When AgCuS (space group Cmcm, orthorhombic) is calculated with r2SCAN+SOC (remark: The undoped crystal's own electrons and holes change the coefficient by 10 μV/K or more up to 10¹⁹ per cm³ at 600 K and up to 10²⁰ at 900 K, and the second set's often at heavier doping and lower temperature too. Those values, of which some even have their sign reversed, hang on the gap, and on giving electrons and holes the same relaxation time. r2SCAN usually makes a gap too narrow. HSE06 gives these bands a gap of 1.03 eV), the conductivity-to-relaxation-time ratio (undoped, c direction, 300 K) is 0.00057 ×10¹⁸ per Ω m s, the conductivity-to-relaxation-time ratio (undoped, c direction, 600 K) is 0.095 ×10¹⁸ per Ω m s and the conductivity-to-relaxation-time ratio (undoped, c direction, 900 K) is 0.70 ×10¹⁸ per Ω m s.

We ran HSE06+SOC on Ba$_{2}$MgGa$_{2}$P$_{4}$ (space group C2/m, monoclinic) and found that its σ/τ (undoped, 600 K) is 0.0024 ×10¹⁸ per Ω m s and its σ/τ (undoped, 900 K) is 0.080 ×10¹⁸ per Ω m s.